DFT results

Crystal & Symmetry & Method & Result \\
\hline
ScNi3N & Pm-3m & r2SCAN & cell volume per atom 11.3 A^3/atom \\
KPtO(BO3) & P2_1/m & r2SCAN & net magnetic moment μ 0.00 μB per atom \\
BaLuF5 & P4/nbm & r2SCAN & cell volume per atom 13.8 A^3/atom \\
Cs2PdF4 & I4/mmm & r2SCAN+rVV10 & density ρ 4.48 g/cm3; energy of cohesion 3.76 eV atom⁻¹ \\
HgCdSe2 & P2_12_12_1 & HSE06 & calculated band-gap energy 1.10 eV \\
NiMnAc2O6 & R-3 & PBE+U & density ρ 8.77 g/cm3 \\
KBO2 & R-3c & DD-r2SCANH & calculated band-gap energy 8.58 eV \\
Na5Hg2 & Ibam & PBE & cell volume per atom 30.1 A^3/atom \\